Computed values

| Crystal | Space group | Case | Theory | Remark | Result |
|---|---|---|---|---|---|
| rhombohedral perovskite AlLaO3 | - | Ca_{La}-Sr_{La} | PBE0 | - | metastable transition level above valence band (-1/-2) 0.83 eV |
| C | Fd-3m, cubic | As_{C}-As_{C} | r2SCAN meta-GGA | As_C–As_C(-2) is lower with its parts further apart; As_C–As_C(-1) is lower with its parts further apart | metastable transition level above valence band (-1/-2) 3.50 eV |
| θ-Al2O3 | C2/m | vacancy of O next to a vacancy of O | HSE06 hybrid DFT | v_O–v_O(+4) is lower with its parts further apart; v_O–v_O(+4) may not be converged; v_O–v_O(+3) is lower with its parts further apart | metastable transition level above valence band (+4/+3) 2.95 eV; metastable transition level below conduction band (+4/+3) 3.62 eV |
| β-Ga2O3 | C2/m | Hf on Ga's site next to a vacancy of O | HSE06 hybrid DFT | Hf_Ga–v_O(+3) is lower with its parts further apart; Hf_Ga–v_O(+2) is lower with its parts further apart | metastable transition level above valence band (+3/+2) 3.09 eV; metastable transition level below conduction band (+3/+2) 1.11 eV |
| monoclinic HfO2 | P21/c, monoclinic | W_{Hf}-O_{i} | HSE06 hybrid DFT | - | metastable transition level above valence band (+4/+3) 0.63 eV; metastable transition level below conduction band (+4/+3) 5.09 eV; metastable transition level above valence band (+1/0) 1.44 eV; metastable transition level below conduction band (+1/0) 4.28 eV |
| monoclinic ZrO2 | P21/c | Ca on Zr's site next to N on O's site | r2SCAN meta-GGA | Ca_Zr–N_O(+5) may not be converged | metastable transition level above valence band (+5/+4) -0.11 eV |
| alpha-quartz GeO2 | P3121 | P on Ge's site next to interstitial H | HSE06 hybrid DFT | - | metastable transition level above valence band (+2/+1) 4.34 eV; metastable transition level below conduction band (+2/+1) 1.21 eV |
| sinoite (Si2N2O) | - | C_{N}-O_{N} | HSE06 hybrid DFT | C_N–O_N(-1) is lower with its parts further apart | metastable transition level above valence band (-1/-2) 4.73 eV; metastable transition level below conduction band (-1/-2) 1.85 eV |